First-principles data

Crystal & Symmetry & System & Theory & Remark & Conduction-band effective mass [m0] & expt. \\
\hline
Ca₂B₂SiO₇ & P-42₁m & +2% uniaxial strain along [100], other dimensions held & DFT-LDA & - & 0.57 & - \\
carbonyl sulphide & R3m & -1% biaxial strain in the (10-10) plane & DFT-LDA & - & 1.20 & - \\
Cs₂PdHg₂Cl₈ & C2/m & on the lattice of Rb2PdHg2Cl8 & HSE06 hybrid DFT & - & 1.84 & - \\
Cu3VSe2Te2 & I-4m2 & - & r2SCAN meta-GGA & - & 1.37 & - \\
arsenopyrite-type iridium dinitride & - & - & DFT (PBEsol) & - & 1.40 & - \\
YScTl₂Se₄ & P2/m & - & LDA (VWN) & doubtful & 1.05 & - \\
SrPbH₂O₂ClBr & P3m1 & +1.6% uniaxial strain along [11-20] & MS1 & - & 0.57 & - \\
Ag2Zn2AlGaSe6 & P1 & - & HSE06 hybrid DFT & - & 0.14 & - \\
ordered Al₀.₇₅Ga₀.₂₅O & C2 & +2% biaxial strain in the (001) plane, other dimensions held & vdW-DF3-opt2 & doubtful & 0.95 & - \\
thortveitite (scandium pyrosilicate) & - & at 2.5 GPa & r2SCAN meta-GGA & - & 1.93 & - \\
2H-copper(I) aluminate & - & - & r2SCAN meta-GGA & - & 0.72 & - \\
Mg₄MnCd₃S₄Te₄ & Cm & +4.5% uniaxial strain along [010] & r2SCAN meta-GGA & - & 0.22 & - \\
C₂₂H₁₅Cl₂O₆P & P1 & - & PBEsol+D3(BJ) & doubtful & 5.19 & - \\
ordered Mg₀.₂₅Zn₀.₂₅Hg₀.₅Te & I-42m & - & HSE06 hybrid DFT & - & 0.08 & - \\
hawleyite (cadmium(II) sulfide) & - & +3% uniaxial strain along [110] & mTASK & - & 0.22 & unstrained CdS (phase not stated): electron mass = 0.2 m_e (isotropic) \\
CsY₂Br₇ & Cmmm & - & r2SCAN meta-GGA & - & 0.94 & - \\
Na2NiO2 & Immm & -1.5% biaxial strain in the (100) plane, other dimensions held & r2SCAN meta-GGA & - & 1.35 & - \\
ZnHfF₆ & P-31c & - & OFR2 & - & 0.57 & - \\
La₂SeO₅ & Aem2 & - & r2SCAN+D3(BJ) & doubtful & 2.90 & - \\
PbMgZn₂Te₄ & P3m1 & - & DFT (PBEsol) & - & 0.65 & - \\
ordered Cs₂AuAs₀.₅P₀.₅ & Amm2 & -2.4% uniaxial strain along [100], other dimensions held & GLLB-SC & - & 0.46 & - \\
AgZn₂AlTe₄ & I-42m & - & r2SCAN+rVV10 & - & 0.13 & - \\
Ge₃Cl₈ & F-43c & at 4 GPa & HSE06+D3(BJ) & - & 0.97 & - \\
C4H12Br4FeAs & F-43m & at 1 GPa & HSE06+D3 & doubtful & 2.61 & - \\